Simulation summary

Ni3Ag6In2 [C2/m] was studied in AM05 (remark: doubtful: it includes the strain energy of another functional's geometry), where its energy of formation equals 0.11 eV per atom.
Within DFT (r2SCAN), Nb3Mn2Pd [P4/mmm] is found to have a density of states within about 0.2 eV of the Fermi level of 0.497 states/eV per atom.
PtNi4Zn [Cmmm] (no spin) was studied in r2SCAN-L, where its density of states within about 0.2 eV of the Fermi level equals 1.599 states/eV per atom.
Within hybrid DFT (HSE06), Zr$_{2}$S [P6$_{3}$/mmc, no. 194] (at 10 GPa) is found to have a theoretical band gap of 0.00 eV.
Within hybrid DFT (HSE06), Ba2Zn2PSbO [Cm] is found to have a theoretical smallest direct gap of 1.067 eV and a hole mass (harmonic mean over directions) of 0.281 m_e.
Within r2SCAN+rVV10, ZrNiAuSi2 [I-4m2] is found to have an energy of formation of -0.56 eV per atom.
Ba$_{2}$MnO$_{3}$ [P$\bar{3}$m1, no. 164] (at 16 GPa) was studied in hybrid DFT (HSE06), where its lattice constant c equals 8.653 Å, its density equals 6.944 g/cm³, its mean distance to the nearest neighbour equals 2.425 Å, its shortest distance from O to its first shell of neighbours equals 2.270 Å and its change in volume equals -12.35 %.
Within optB88-vdW, Ta$_{3}$Cr$_{2}$Mo$_{4}$ [P$\bar{3}$m1, no. 164] (+1.5% uniaxial strain along [1-100]) is found to have a density of states within about 0.2 eV of the Fermi level of 0.620 states/eV per atom.
CuPt$_{4}$Ni$_{3}$ [I4/mmm, no. 139] was studied in WC, where its net moment equals 0.41 μB per atom.
La2Ni2O7 [Fd-3m] was studied in BEEF-vdW, where its bulk modulus equals 148 GPa.
Within DFT-PBEsol, ZrCo$_{5}$ [F$\bar{4}$3m, no. 216] (-1.2% uniaxial strain along [111]) is found to have a net moment of 1.07 μB per atom.
MgSc$_{2}$Rh [P4/mmm, no. 123] was studied in HSEsol (remark: doubtful), where its mean Fermi velocity equals 6.557 10⁵ m/s.
Within PET-MAD-S 1.6+D3(BJ) (machine-learned potential), Sn$_{3}$S$_{2}$Se$_{4}$ [P3m1, no. 156] is found to have an elastic constant C44 of 9.65 GPa and a Poisson's ratio (Hill average) of 0.275.
Nb$_{2}$GeSe$_{2}$ [R$\bar{3}$m, no. 166] (-3.6% uniaxial strain along [1-100]) was studied in r2SCAN+D3(BJ), where its energy relative to the unstrained cell equals 8.991 meV/atom and its uniaxial stress, positive in tension equals -4.057 GPa.
C$_{2}$I$_{4}$O$_{2}$Pt$_{2}$ [C2/c, no. 15] (at 1 GPa) was studied in r2SCAN+D3(BJ) (remark: doubtful), where its mean electron mass equals 1.72 electron masses.
Within SevenNet-l3i5 (machine-learned potential), FeCo$_{2}$S$_{4}$ [C2/m, no. 12] is found to have an energy of formation of -0.42 eV per atom.
Sc6ZrTi [Pmm2] was studied in hybrid DFT (HSE06), where its theoretical band gap equals 0.00 eV.
Within HSE12s, YAgAl [P$\bar{6}$m2, no. 187] is found to have a volume of 21.9 Å³ per atom.
IrZrTe$_{4}$ [P2/m, no. 10] was studied in OFR2 (remark: doubtful: it includes the strain energy of another functional's geometry), where its energy of formation equals -0.55 eV per atom.
Ta$_{3}$Zr$_{2}$Fe$_{2}$ [C2/m, no. 12] (+2.4% biaxial strain in the (001) plane) was studied in DFT-PBEsol, where its theoretical band gap equals 0.00 eV.
Experimentally, FeSi2 (Cmce) has a bulk modulus of 243.5 GPa. FeSi$_{2}$ (iron disilicide) [C2/m, no. 12] was studied in MACE-MPA-0 (machine-learned potential), where its bulk modulus equals 152 GPa.
WPd [P4/nmm, no. 129] was studied in hybrid DFT (HSE06), where its bulk modulus equals 241 GPa.
Au$_{5}$Ga$_{3}$ [P4/mmm, no. 123] (on the lattice of Au5Al3) was studied in DFT (r2SCAN), where its density of states within about 0.2 eV of the Fermi level equals 0.274 states/eV per atom.
Within BEEF-vdW, Ba$_{2}$SrRuS$_{6}$ [I4/m, no. 87] is found to have a theoretical band gap of 0.00 eV.
Within DFT (r2SCAN), ordered MoReS$_{1.5}$Te$_{2.5}$ [P3m1, no. 156] is found to have a net moment of 0.08 μB per atom.
ScBiFe$_{2}$O$_{6}$ [R3, no. 146] (spins alternating (0001) planes) was studied in HISS, where its theoretical smallest direct gap equals 3.656 eV and its largest spin moment on one atom equals 4.035 μB.
CaTiBr5 [C2/c] was studied in DFT-PBEsol (remark: doubtful: the gap is so narrow that the bands may be crossed or inverted), where its theoretical band gap equals 0.06 eV.
Cu2CdGeTe4 [I-4] was studied in DFT (r2SCAN), where its volume equals 28.8 Å³ per atom.
Within DFT (LDA), PbCd$_{2}$Te$_{3}$ [C2/c, no. 15] is found to have a theoretical band gap of 0.00 eV.
Within DFT-PBEsol, HfFePd6 [P4/mmm] (remark: not the ground state; doubtful: the average over energy may be far from the value at the Fermi level itself, and can even change the other way) is found to have a density of states within about 0.4 eV of the Fermi level of 0.666 states/eV per atom.
HfZrPdS$_{6}$ [P1, no. 1] (+1% biaxial strain in the (010) plane) was studied in SevenNet-l3i5+D3(BJ) (machine-learned potential), where its energy relative to the unstrained cell equals 1.796 meV/atom and its mean in-plane stress, positive in tension equals 1.389 GPa.
Ti$_{5}$Pt$_{4}$Au [P4/mmm, no. 123] was studied in hybrid DFT (HSE06) (remark: without LO-TO splitting), where its top optical phonon equals 297 cm⁻¹.